Computed values

Q: What does r²SCAN give for Ga5Al3AsSb7 (#25)?
A: The lattice constant a is 4.311 Å, the lattice constant b is 8.628 Å and the lattice constant c is 12.15 Å.

Q: What does mBEEF give for Bi substituting for Sb (site 3 of 3) in In6P2AsSb3 (Pm) (1 in 6)?
A: The substitution energy is 0.38 eV.

Q: What does SevenNet-l3i5 (machine-learned potential) give for Ag substituting for Pt (next to 10 Pt and 2 W) in WPt8 (I4/mmm) (1 in 24)?
A: The substitution energy is 0.58 eV.

Q: What does HISS give for Pd2PtSn2 (#36)?
A: The calculated band gap is 0.00 eV.